First-principles data

Crystal, Case, Functional, Remark, Result
"cleavage of chlorine from surface-bound Al(CH3)2ClF, with Al(CH3)2F and Cl both staying adsorbed, on RuAl(100) terminated by aluminum", -, RPBE//rev-vdW-DF2, this method puts whole depositions too far uphill, "surface reaction energy ΔE, each adsorbate in its own cell 0.11 eV"
bare TiN(100), "reaction [CHO2]* + MoO2Cl2 → Cl* + [CHO2]MoO2Cl* at a full inhibitor layer of HCOOH (bound by HCOOH → CHO2* + ½ H2; 5.6 per nm²), 1.78 nm² cell", optB88-vdW//r2SCAN+rVV10, not checked against measurements; in the adsorbed product the ligand only bridges to the surface, reaction energy from the separated reactants to the adsorbed products -0.23 eV
"Co (0001), bare", "reaction Ru(tmm)(CO)3 → Ru(tmm)(CO)2* + CO* (Ru(tmm)(CO)3 = tricarbonyl(trimethylenemethane)ruthenium) at a full inhibitor layer of (dimethylamino)trimethylsilane (bound by SiMe3(NMe2) → SiC5H14N* + ½ H2; 2.0 per nm²), less one molecule per cell,, A = 1.47 nm² per cell", r2SCAN+rVV10, not checked against measurements, reaction energy from the separated reactants to the adsorbed products -3.61 eV
C2H2* → 2 CH* on I-precovered Rh(111) (4.0 I/nm²), in-plane cell area 1.01 nm², r2SCAN+rVV10//rev-vdW-DF2, not checked against measurements; the slab's lower magnetic state isn't used, "surface reaction energy ΔE, each adsorbate in its own cell -0.58 eV"
surface dissociation step CH3CCH2* + * → CH2CCH2* + H* on Ni/Si-terminated NiSi(111), -, RPBE//rev-vdW-DF2, not checked against measurements, "surface reaction energy ΔE, each adsorbate in its own cell 0.36 eV"
amorphous HfO2 with 6.7 OH/nm², "reaction Hf(NEtMe)4 → HfC12H32N4(H)* (in which the surface's O-H bond parts, with what it took from the surface in brackets; Hf(NEtMe)4 = tetrakis(ethylmethylamido)hafnium) at a full inhibitor layer of butylphosphonic acid (bound by BuPO3H2 + OH* → PC4H10O3* + H2O; 3.3 per nm²), less one molecule per cell,, A = 1.19 nm² per cell", ωB97M-V//r2SCAN+rVV10, not checked against measurements; one patch of a glass that a learned potential made, reaction energy from the separated reactants to the adsorbed products -2.22 eV
the reaction Al(acac)Cl2* → AlCl2* + acac* on Al/Ni-terminated NiAl(110), acac: acetylacetonate, RPBE//rev-vdW-DF2, this method puts whole depositions too far uphill, "surface reaction energy ΔE, each adsorbate in its own cell 0.41 eV"
"Mo (110), bare", "reaction Mo(C6H6)2 → C12H11Mo* + H* (by C-H scission) at a full inhibitor layer of (dimethylamino)trimethylsilane (bound by SiMe3(NMe2) → SiC5H14N* + ½ H2; 2.0 per nm²), A = 1.54 nm² per cell", optB88-vdW//r2SCAN+rVV10, "not checked against measurements; a structure isn't fully relaxed; the inhibitors move aside, over an unknown barrier", reaction energy from the separated reactants to the adsorbed products -0.69 eV
dissociation of adsorbed cyclo[CH(SiH2)CHCHCHCH] into adsorbed Cp and SiH2 on the Si-terminated (10-11) surface of hexagonal MoSi2, -, optB88-vdW//rev-vdW-DF2, not checked against measurements, "surface reaction energy ΔE, each adsorbate in its own cell 0.32 eV"
CH3N(CH2)CHCHN(CH2)CH3* dissociation to CH3N(CH2)CHCHN(CH2)CH2* + H* on Ni-terminated δ-Ni2Si(100) (cell axes ordered b < a < c), -, optB88-vdW//rev-vdW-DF2, not checked against measurements, "surface reaction energy ΔE, each adsorbate in its own cell 0.63 eV"
bare Pt(111) facet, "reaction RuCp2 → Ru(C5H5)* + C5H5* (dissociative adsorption), A = 1.07 nm² per surface cell", RPBE//r2SCAN+rVV10, not checked against measurements; its electronic state is in doubt, "energy of reaction, from isolated reactants to product 0.18 eV; reaction energy ΔE, separated reactants → product, at the most favorable site found 0.06 eV"
decomposition of the HCl adsorbate to Cl and H adatoms on mixed Al/Rh-terminated RhAl(110), -, optB88-vdW//rev-vdW-DF2, not checked against measurements, "surface reaction energy ΔE, each adsorbate in its own cell -1.45 eV"
"cleavage of bromine from surface-bound Al(C2H5)Br, with Al(C2H5) and Br both staying adsorbed, on Al3Ta(110) terminated by aluminum", -, r2SCAN+rVV10//rev-vdW-DF2, this method puts whole depositions too far uphill, "surface reaction energy ΔE, each adsorbate in its own cell 0.46 eV"
Mo(OH)(ad) → MoO(ad) + H(ad) on β-Mo2N(001) (Mo/N-terminated), -, optB88-vdW//rev-vdW-DF2, this method puts whole depositions too far uphill, "surface reaction energy ΔE, each adsorbate in its own cell -0.41 eV"
CH3CH2CH2(a) → CH3CHCH2(a) + H(a) on the Ir(111) facet, -, rev-vdW-DF2, not checked against measurements, "surface reaction energy ΔE, each adsorbate in its own cell -0.36 eV"
amorphous sp²-bonded BN, "reaction B-N + NH3 → B-NH2 + H-N of one molecule with one B-N bond, at one 1.5 Å bond picked as typical, with the attacked B bonded to 3 N, and the leaving N to 3 B at angles of 114° and 115° to the bond", r2SCAN+rVV10, this method missed its lab check on reaction energies; the glass is a bond-switching model; other bonds change too, reaction energy relative to the gas-phase molecule and the pristine glass (negative = exothermic) -0.67 eV